Computed values

Within rev-vdW-DF2, TiI4 adsorbed on bare Rh(111) (coverage 1.01 per nm², intact) (remark: partly dissociated, with a bond stretched by over 18%; at best metastable, as a reacted form is lower in r2SCAN+rVV10) is found to have a length of the shortest adsorbate-to-surface Ti-Rh bond of 2.22 angstrom.